First-principles data

| formula | space group | system | functional | remark | result |
|---|---|---|---|---|---|
| TaN | P-62m | Ar trapped at a vacancy of N, Ar next to 5 Ta and 4 N | r²SCAN | not checked against measurements; the small cell strains the interstitial, raising its energy | E_b of interstitial Ar to the vacancy (no ZPE, E_b > 0 for attraction) 2.14 eV; vacancy trapping energy of interstitial argon with zero-point correction (positive when trapping is favorable) 2.16 eV |
| AlOs | Pm-3m | Ar bound to the Os vacancy, Ar with 8 Al and 6 Os neighbors | RPBE on rescaled r²SCAN geometries | not checked against measurements; the small cell strains the interstitial, raising its energy | E_b of interstitial Ar to the vacancy (no ZPE, E_b > 0 for attraction) 6.26 eV; trapping energy of interstitial argon at the vacancy (positive if trapping is favourable, including r2SCAN zero-point energy) 6.28 eV |
| rhodium silicide (RhSi) | Pnma | Ar bound to the Rh vacancy, Ar surrounded by 3 Rh and 5 Si, with matrix Si pushed off the regular sites | RPBE on rescaled r²SCAN geometries | not checked against measurements; the small cell strains the interstitial, raising its energy | E_b of interstitial Ar to the vacancy (no ZPE, E_b > 0 for attraction) 3.48 eV; trapping energy of interstitial argon at the vacancy (positive if trapping is favourable, including r2SCAN zero-point energy) 3.48 eV |
| AlTi2C | P63/mmc | Ar bound to the Ti vacancy, Ar with 5 Ti and 7 Al neighbors, one Al leaving its site to form the antisite Al_Ti | RPBE on rescaled r²SCAN geometries | not checked against measurements; the lone vacancy reconstructs, with one Al atom moved from its own site to a site of Ti | E_b of interstitial Ar to the vacancy (no ZPE, E_b > 0 for attraction) 3.67 eV; trapping energy of interstitial argon at the vacancy (positive if trapping is favourable, including r2SCAN zero-point energy) 3.69 eV |